DFT results

| Crystal | Space group | Case | Theory | Remark | Result |
|---|---|---|---|---|---|
| Na2Au2PbGe | No. 8 | (0 1 0) facet, 4.6 Å film | DFT (PBE) | - | density of states within about 0.2 eV of the Fermi level 0.253 states/eV per atom |
| Si2CGe | No. 160 | (11-20) facet, 5.1 Å film | DFT (PBEsol) | - | density of states within about 0.2 eV of the Fermi level 0.312 states/eV per atom |
| C49 zirconium disilicide | - | (1 1 0) facet, 10.7 Å film | DFT (PBE) | - | density of states within about 0.2 eV of the Fermi level 0.356 states/eV per atom |
| Hf4PtCd | No. 12 | - | DFT (PBEsol) | - | density of states within about 0.2 eV of the Fermi level 0.599 states/eV per atom |
| Ti4CN | I-4m2 | (100) surface, 6.2 Å film | DFT (PBE) | - | density of states within about 0.2 eV of the Fermi level 0.730 states/eV per atom |
| ZrTi2N3 | No. 12 | (1 0 0) facet, 19.6 Å film | DFT (PBEsol) | - | density of states within about 0.2 eV of the Fermi level 0.378 states/eV per atom |
| WC-type NbN | P-6m2 | (11-20) surface, 8.9 Å film | DFT (PBEsol) | - | density of states within about 0.2 eV of the Fermi level 0.536 states/eV per atom |
| Mg2Cu2SnSb | No. 31 | (1 0 0) facet, 6.5 Å film | DFT (PBEsol) | - | density of states within about 0.2 eV of the Fermi level 0.529 states/eV per atom |
| chromium niobate | No. 119 | (1 0 0) facet, 5.8 Å film | DFT (r2SCAN) | - | density of states within about 0.2 eV of the Fermi level 0.088 states/eV per atom; spin polarisation near the Fermi level -9.00 %; largest spin moment on one atom 2.813 μB |
| Zr2TaC3 | No. 164 | - | DFT (r2SCAN) | - | density of states within about 0.2 eV of the Fermi level 0.233 states/eV per atom |
| body-centered cubic niobium | - | (1 1 1) facet, 7.5 Å film | rev-vdW-DF2 | - | density of states within about 0.2 eV of the Fermi level 1.058 states/eV per atom |
| MgSn | - | (100) thin film, about 11 Å thick (on the ordered crystal's own axes), with Cd for the outermost Mg | PBEsol+D3(BJ) | doubtful | density of states within about 0.2 eV of the Fermi level 0.370 states/eV per atom |
| Li2Au5 | No. 12 | (1 0 0) facet, 14.0 Å film | revPBE+D3(BJ) | - | density of states within about 0.2 eV of the Fermi level 0.277 states/eV per atom |
| Au2Ni3Sn2 | No. 12 | (0 0 1) facet, 10.0 Å film | DFT (PBE) | - | density of states within about 0.2 eV of the Fermi level 0.742 states/eV per atom |
| ordered TiSi0.5Ge0.5 | No. 12 | (1 0 0) facet, 4.4 Å film | DFT (PBEsol) | - | density of states within about 0.2 eV of the Fermi level 0.524 states/eV per atom |
| TaW | - | (100) thin film, about 11 Å thick | DFT (PBE) | - | density of states within about 0.2 eV of the Fermi level 1.068 states/eV per atom |
| Mn2NiZn | No. 123 | (1 1 0) facet, 4.1 Å film | DFT (PBE) | - | density of states within about 0.2 eV of the Fermi level 0.670 states/eV per atom; spin polarisation near the Fermi level -28.63 %; largest spin moment on one atom 3.757 μB |
| AlCu | No. 12 | - | DFT (PBE) | - | density of states within about 0.2 eV of the Fermi level 0.332 states/eV per atom |
| Sn2CGe | No. 156 | (11-20) facet, 5.9 Å film | DFT (PBEsol) | doubtful | density of states within about 0.2 eV of the Fermi level 0.268 states/eV per atom |
| HfCd | - | (110) thin film, about 9 Å thick ({100} on the underlying cubic axes), with Tl for the outermost Cd | DFT (r2SCAN) | - | density of states within about 0.2 eV of the Fermi level 0.868 states/eV per atom |
| tantalum diselenide | No. 194 | nanosheet, 2 layers | DFT-LDA | - | density of states within about 0.2 eV of the Fermi level 0.801 states/eV per atom |
| Pd | - | (001) film, about 10 Å thick, with Co for the outermost Pd | DFT (PBEsol) | - | density of states within about 0.2 eV of the Fermi level 1.310 states/eV per atom; spin polarisation near the Fermi level -72.45 %; largest spin moment on one atom 2.064 μB |
| CoNiSi4 | P4/mmm | - | DFT (PBEsol) | - | density of states within about 0.2 eV of the Fermi level 0.200 states/eV per atom |
| VW | No. 65 | - | DFT-LDA | - | density of states within about 0.2 eV of the Fermi level 0.837 states/eV per atom; mean Fermi velocity 5.215 10⁵ m/s |